First-principles data

* SrAgSF in P4/nmm: HSE06 theoretical band gap 2.32 eV
* NaTlBeF4 in I-4: DD-r2SCANH with spin-orbit coupling theoretical band gap 8.21 eV